Calculated properties

rev-vdW-DF2 gives scission of surface-bound Ir(CH2CHCH2)2(CH2CCH2) into surface-bound Ir(CH2CHCH2)2 and CH2CCH2 on Ir(211) (remark: this method puts whole depositions too far uphill) a reaction energy (each species adsorbed separately) of -0.45 eV. rev-vdW-DF2 predicts that the reaction Mo(C6H6)* → Mo(cyclo[CCHCHCHCHCH])* + H* on Mo(110) (remark: this method puts whole depositions too far uphill) has a reaction energy (each species adsorbed separately) of -0.38 eV. optB88-vdW//rev-vdW-DF2 gives the reaction Ru(CH3C(CH2)C(CH2)CH2)* → Ru* + CH3C(CH2)C(CH2)CH2* on Ru(10-15) (remark: this method puts whole depositions too far uphill) a reaction energy (each species adsorbed separately) of 0.23 eV. r2SCAN+rVV10 gives the etch step (*Si)2(*SiH)SiH + H(g) → (*Si)(*SiH)SiH2 + *Si (H• breaking the Si-Si back bond; doped with As; As in place of a subsurface Si, two bonds from the site) on H-terminated Si(100)-(2×1) (one H per dimer atom) (supercell cross-section 1.18 nm²) (remark: not checked against measurements; a state is metallic, and so sensitive to the k-mesh; for very heavy doping, and the dopant's effect is uncertain by about 0.1 eV) a reaction energy (from the separated reactants to the product) of -1.77 eV. optB88-vdW//r2SCAN+rVV10 gives the reaction O-H* + MoO2Cl2 → O-MoO2Cl* + HCl at a full inhibitor layer of aniline (bound by aniline + OH* → C6H6N* + H2O; 4.2 per nm²), less one molecule per cell, on a-HfO2 with a surface OH coverage of 6.7 per nm² (simulation cell cross-section 1.19 nm²) (remark: not checked against measurements; one patch of a glass that a learned potential made) a reaction energy (from the separated reactants to the separated products) of -0.40 eV. r2SCAN+rVV10 predicts that the reaction AlMe3 → AlC2H6* + CH3* (AlMe3 = trimethylaluminium) on a-SiO2 with a surface OH coverage of 4.1 per nm² (simulation cell cross-section 1.45 nm²) (remark: not checked against measurements; one patch of a glass that a learned potential made; the slab has a lower form) has a reaction energy (from the separated reactants to the adsorbed products) of -2.67 eV. rev-vdW-DF2 predicts that the reaction WCp2* + O* → W(cyclo[CCHCHCHCH])(Cp)* + OH* on W(110) (remark: this method puts whole depositions too far uphill) has a reaction energy (each species adsorbed separately) of 0.56 eV. optB88-vdW//rev-vdW-DF2 predicts that SiClF* → SiCl* + F* on the Si-terminated tetragonal MoSi2(112) surface (remark: not checked against measurements; the surface itself rearranges) has a reaction energy (each species adsorbed separately) of -0.13 eV. RPBE//r2SCAN+rVV10 gives the reaction Hthd → C11H19O2* + H* (by C-H scission, with the H going to the surface's N; Hthd = 2,2,6,6-tetramethyl-3,5-heptanedione (enol)) on bare TiN(100) surface (simulation cell cross-section 1.78 nm²) (remark: not checked against measurements) a reaction energy (from the separated reactants to the adsorbed products) of 2.26 eV. optB88-vdW//rev-vdW-DF2 gives the elementary step *RuCl4 + *SiH3 → *RuCl3 + *SiH3Cl on the Ru–Si-terminated RuSi(110) surface (CsCl structure) (remark: this method puts whole depositions too far uphill) a reaction energy (each species adsorbed separately) of -0.28 eV. r2SCAN+rVV10//rev-vdW-DF2 gives the reaction CCHCHC(C)O* → CHCHC* + CCO* on Rh(211) (remark: not checked against measurements; the slab's lower magnetic state isn't used) a reaction energy (each species adsorbed separately) of -0.06 eV. RPBE//rev-vdW-DF2 predicts that NH3* + Cl* → NH2* + HCl* on the Si-terminated IrSi(011) surface (b < a < c) (remark: not checked against measurements) has a reaction energy (each species adsorbed separately) of 1.33 eV. r2SCAN+rVV10 predicts that the reaction As-As + H2O → As-OH + H-As of one molecule with one As-As bond in amorphous As2Se3 network (at one 2.57 Å bond picked as typical, with the attacked As bonded to 2 Se and 1 As, and the leaving As to 2 Se and 1 As at angles of 96° and 97° to the bond) (remark: this method missed its lab check on reaction energies; a learned potential made the glass) has a reaction energy (from the free gas and the empty glass, negative if favourable) of 0.71 eV. HSE06-D3(BJ)//r2SCAN+rVV10 gives the etch step (*N)2SnF2 + H2O(g) → (*N)SnF2(OH) + *NH (H2O breaking the Sn-N back bond; once the site has reacted with 1 HF; Sn in place of the reacting Si atom; the site also has a dative bond to *NH2) on β-Si3N4(0001) with 6.0 NH2 and 6.0 NH per nm² (1.50 nm² cell) (remark: not checked against measurements; other bonds change too) a reaction energy (from the separated reactants to the product, at the best site found) of -0.57 eV. r2SCAN+rVV10 predicts that the reaction O-H* + Hf(MeCp)2Me2 → O-Hf(MeCp)Me2* + MeCpH (Hf(MeCp)2Me2 = dimethylbis(methylcyclopentadienyl)hafnium) on amorphous TiO2 with 4.1 OH per nm² (1.46 nm² cell) (remark: not checked against measurements; one patch of a glass that a learned potential made) has a reaction energy (from the separated reactants to the separated products) of -0.63 eV. r2SCAN+rVV10//rev-vdW-DF2 predicts that the SiH2N(CH3)2* → SiHN(CH3)2* + H* step on the Si-terminated PtSi(011) slab (axes b < a < c) (remark: not checked against measurements) has a reaction energy (each species adsorbed separately) of -0.54 eV.